Calculated properties

formula & symmetry & system & method & remark & result \\
\hline
La6Sc4Al5BO24 & I-4c2 & - & hybrid DFT (HSE06) & - & computed minimum direct band gap 4.75 eV; computed band gap in the presence of spin-orbit coupling 4.74 eV; crystallographic density D$_x$ 5.11 g cm⁻³; E$_{hull}$ (compound itself excluded from the hull) 52 meV per atom \\
CaCdBe(SO4)F4 & Amm2 & - & DFT (r2SCAN) & - & mean atomic volume 12 Å³/atom \\
CdBeS2 & Pna21 & - & hybrid DFT (HSE06) & - & computed VBM–CBM gap 3.6 eV \\
La$_4$Ni$_3$O$_{12}$ & #148 & - & hybrid DFT (HSE06) & - & computed VBM–CBM gap 1.8 eV \\
Hf$_3$BO(011) & #62 & - & DFT (r2SCAN) & - & work function φ 3.8 eV \\
AgCu$_4$Tb & #216 & - & DFT (r2SCAN) & 4f moments left out & net magnetic moment μ 0.0 μB per atom \\
Co$_3$WN$_4$(010) & #31 & slab: large & DFT (r2SCAN) & - & meta-GGA (r2SCAN) adsorption energy for *F -0.37 eV \\
Na$_2$LiGe$_3$SeS$_5$ & #2 & - & HSEsol & - & E$_{form}$ -0.8 eV per atom \\
Rb$_3$Bi$_2$(PO$_4$)$_3$ & #15 & - & DFT (r2SCAN) & - & crystallographic density D$_x$ 4.85 g cm⁻³; E$_{hull}$ (compound itself excluded from the hull) 49 meV per atom; cohesive energy 4.74 eV per atom \\
MoPd2 & P63/mmc & - & DFT (r2SCAN) & - & mean atomic volume 15 Å³/atom \\
Na$_6$SrTh$_6$F$_{30}$ & #148 & - & r2SCAN+rVV10 & - & net magnetic moment μ 0.0 μB per atom \\
BiSbSe$_2$S & #187 & orbitals: Bi S Sb Se & the single-layer tool (HSE06, on r2SCAN+D4's structure) & - & HSE06 energy gap of a single layer in vacuum 1.22 eV \\
Th$_2$Tc$_2$CoNiSi$_4$ & #72 & - & DFT (r2SCAN) & - & mean atomic volume 17 Å³/atom \\
CsTh2AsP2 & P-3m1 & - & r2SCAN+rVV10 & - & computed minimum direct band gap 1.19 eV \\
ScNi$_3$Cu$_2$(041) & #65 & no spin & DFT (r2SCAN) & - & work function φ 4.2 eV \\
PbCd2S3 & Pmn21 & - & r2SCAN+rVV10 & - & G-modulus 11 GPa; modulus of elasticity 31 GPa \\